Calculated properties

InGa4P5 [Imm2], +3% uniaxial strain along [100] | GFN1-xTB (tight binding) | cell volume per atom 23.3 Å^3/atom
Cr2YRbO6 [#123], spins ferromagnetic | PBE | cell volume per atom 11.3 Å^3/atom